First-principles data

PBEsol (partly with r²SCAN force constants) + T-matrix and Boltzmann transport gives silicon-site aluminum (Al_{Si}) in beta-trisilicon tetranitride (space group P63/m) (charge -1, no free-carrier scattering, 1e20 defects/cm³, averaged over directions) (remark: the same calculation in r2SCAN missed its lab check on dopants that give free carriers; the defect's scattering is probably a little low; this method makes the pure crystal's conductivity far too high) an additional thermal resistivity at 300 K of 1.5 m K/kW.